{"formula": "ordered Sn0.2Ge0.8Te", "sg": "R3m", "xc": "r2SCAN+rVV10", "atomic volume [Å³/atom]": 28}
{"formula": "CaPtRh2O6", "sg": "C2/m", "case": "temperature: 300", "xc": "Boltzmann equation in PET-MAD, on a structure that the potential relaxed and DFT didn't", "average lattice thermal conductivity at room temperature from the Boltzmann transport equation with a machine-learned potential [W m⁻¹ K⁻¹]": 21.31, "MLIP-BTE lattice thermal conductivity κ_L in the best-conducting direction at room temperature [W m⁻¹ K⁻¹]": 34.30, "smallest eigenvalue of κ_lat (ML potential, phonon BTE, T = 300 K) [W m⁻¹ K⁻¹]": 4.19, "ratio of maximum to minimum directional lattice thermal conductivity at room temperature from the Boltzmann transport equation with a machine learning interatomic potential": 8.18, "mean phonon thermal conductivity κ_ph at room temperature for isotopically pure material (Boltzmann transport, machine-learned force field) [W m⁻¹ K⁻¹]": 21.52, "mean ratio of phonon linewidth to phonon frequency at room temperature from the Boltzmann equation with MLIP force constants [%]": 0.60}